{"formula": "pristine TiN(100) against an amorphous HfO2 surface carrying 6.7 OH groups per nm²", "case": "initial uptake of tetrakis(dimethylamido)hafnium after the inhibitor butanethiol (100 Pa; a layer with a one-molecule gap in each cell wherever it stays), precursor at 10 Pa", "xc": "transition-state theory on optB88-vdW//r2SCAN+rVV10 (no better than guessing on published processes)", "remark": "r2SCAN+rVV10 missed its lab check on sticking probabilities; first steps on ideal surfaces, not a film's selectivity; one patch of a glass that a learned potential made; this approach missed its lab check on selectivity; uptake on HfO2 is rough; uptake on TiN(100) may be too low", "log10 of the uptake rate on TiN(100) over that on HfO2 at 150 °C": -42.0, "log10 of the uptake rate on TiN(100) over that on HfO2 at 250 °C": -36.1, "log10 of the uptake rate on TiN(100) over that on HfO2 at 350 °C": -31.7}